{"formula": "4H-silicon carbide", "case": "C_Si-C_Si associate, 4H polytype, charge +1, spin 1/2, on the quasi-cubic site of Si and the quasi-cubic site of Si, about C1 symmetry, nucleus: C with 4 Si at 1.87 to 1.90 Å, 2.92 Å from the atom with the most spin", "xc": "HSE06", "carbon-13 contact hyperfine coupling [MHz]": 15.3, "dipolar ¹³C hyperfine coupling constant T (A∥ = a_iso + 2T) [MHz]": 4.60, "Voronoi spin population of the atom [electrons]": 0.041, "atomic s spin population ρ_s (PAW sphere) [electrons]": 0.003, "site-projected net spin of p character (PAW sphere) [electrons]": 0.023}
{"formula": "C", "sg": "Fd-3m", "case": "Li on C's site, charge +1, spin 1, about C3v symmetry, nucleus: C with 4 C at 1.53 to 1.55 Å, 2.33 Å from the atom with the most spin, mean of 6 alike", "xc": "HSE06", "remark": "may be spin-contaminated", "carbon-13 contact hyperfine coupling [MHz]": 15.1, "dipolar ¹³C hyperfine coupling constant T (A∥ = a_iso + 2T) [MHz]": 3.02, "Voronoi spin population of the atom [electrons]": 0.044, "atomic s spin population ρ_s (PAW sphere) [electrons]": 0.005, "site-projected net spin of p character (PAW sphere) [electrons]": 0.029}